Computed values

| Crystal | Space group | System | Functional | Remark | Result |
|---|---|---|---|---|---|
| Ca2N2Br | C2/c, monoclinic | (010) biaxial strain, ε = +0.5% | r2SCAN | - | largest Ca–ligand distance in the first coordination shell 2.722 Å; relative change in the (010) interplanar spacing -0.451 % |
| Sn2Ca3BaSb4 | C2, monoclinic | under an applied pressure of 1 GPa | r2SCAN | - | largest Ca–ligand distance in the first coordination shell 3.487 Å; volume change -2.239 % |
| BaCaMn4As4 | Pm | -1% biaxial strain in the (001) plane | PBEsol | - | largest Ca–ligand distance in the first coordination shell 3.205 Å; relative change in the (001) interplanar spacing 0.637 % |
| YCa3 | Cmmm, orthorhombic | - | r2SCAN | - | largest Ca–ligand distance in the first coordination shell 4.448 Å |
| Ga4Ca2Na | Immm, orthorhombic | (100) biaxial strain, ε = -2.25% | r2SCAN | - | largest Ca–ligand distance in the first coordination shell 4.117 Å; relative change in the (100) interplanar spacing 5.904 % |
| CdCa2PSb | Cmc21, orthorhombic | - | r2SCAN | - | largest Ca–ligand distance in the first coordination shell 3.616 Å |
| Ca3GeO | Imma, orthorhombic | +1% [100] uniaxial strain | HSE06 | - | largest Ca–ligand distance in the first coordination shell 2.376 Å; ⟨ε_⊥⟩ -0.161 % |
| Ca4TeSF4 | Cmmm, orthorhombic | - | r2SCAN | - | largest Ca–ligand distance in the first coordination shell 2.329 Å |
| ordered Ba0.5Ca0.5Pb2 | Pnma, orthorhombic | - | r2SCAN | - | largest Ca–ligand distance in the first coordination shell 3.823 Å |
| ZnPd2Ca2 | Immm, orthorhombic | - | r2SCAN | - | largest Ca–ligand distance in the first coordination shell 3.678 Å |
| Zn2Mg2CaSrGe4 | C222, orthorhombic | - | r2SCAN | - | largest Ca–ligand distance in the first coordination shell 3.528 Å |
| CaN6 | Fddd, orthorhombic | - | HSE06 | - | largest Ca–ligand distance in the first coordination shell 2.616 Å |
| PbCaBa | Pnma, orthorhombic | (100) biaxial strain, ε = -0.5% | r2SCAN | - | largest Ca–ligand distance in the first coordination shell 3.319 Å; relative change in the (100) interplanar spacing 0.319 % |
| Al4CaBaO8 | Pm, monoclinic | (100) biaxial strain, ε = -2.25% | HSE06 | - | largest Ca–ligand distance in the first coordination shell 2.921 Å; relative change in the (100) interplanar spacing 1.274 % |
| CaCoIn | Pnma | at 0.5 GPa | r2SCAN | - | largest Ca–ligand distance in the first coordination shell 3.286 Å; volume change -0.756 % |
| MgCa5Te5S | Cm, monoclinic | (100) biaxial strain, ε = +0.75% | HSE06 | - | largest Ca–ligand distance in the first coordination shell 3.332 Å; relative change in the (100) interplanar spacing -0.533 % |
| In2Ag4Ca3 | C2/m, monoclinic | +1.2% [100] uniaxial strain | r2SCAN | - | largest Ca–ligand distance in the first coordination shell 3.836 Å; ⟨ε_⊥⟩ -0.410 % |
| Mg4CaSrO6 | C2/m, monoclinic | (001) biaxial strain, ε = +1.5% | HSE06 | - | largest Ca–ligand distance in the first coordination shell 2.671 Å; relative change in the (001) interplanar spacing -0.805 % |
| ZnIrLaCa | Amm2, orthorhombic | -2.25% [001] uniaxial strain | r2SCAN | - | largest Ca–ligand distance in the first coordination shell 3.197 Å; ⟨ε_⊥⟩ 0.636 % |
| Ni2FeCa4C5 | C2/m, monoclinic | (001) biaxial strain, ε = -3% | PBEsol | not the ground state | largest Ca–ligand distance in the first coordination shell 3.216 Å; relative change in the (001) interplanar spacing 3.736 % |
| Ga4CaO7 | C2/c, monoclinic | +0.8% [100] uniaxial strain | r2SCAN | - | largest Ca–ligand distance in the first coordination shell 2.371 Å; ⟨ε_⊥⟩ -0.252 % |
| Ga2CaSr2As4 | C2/m, monoclinic | (001) biaxial strain, ε = -3.6% | r2SCAN | - | largest Ca–ligand distance in the first coordination shell 3.252 Å; relative change in the (001) interplanar spacing 2.079 % |
| SnCa2Ba | Cmcm, orthorhombic | (001) biaxial strain, ε = +1.6% | r2SCAN | - | largest Ca–ligand distance in the first coordination shell 3.282 Å; relative change in the (001) interplanar spacing -2.213 % |
| Au5CaSi2 | Immm, orthorhombic | - | r2SCAN | - | largest Ca–ligand distance in the first coordination shell 3.848 Å |
| Ti2CaBaO6 | Pmm2, orthorhombic | - | HSE06 | - | largest Ca–ligand distance in the first coordination shell 2.935 Å |
| InCa2 | Pnma, orthorhombic | (001) biaxial strain, ε = -1% | r2SCAN | - | largest Ca–ligand distance in the first coordination shell 3.973 Å; relative change in the (001) interplanar spacing 0.555 % |
| Y4CaSrO8 | Amm2, orthorhombic | (001) biaxial strain, ε = -2.4% | r2SCAN | - | largest Ca–ligand distance in the first coordination shell 2.298 Å; relative change in the (001) interplanar spacing 1.659 % |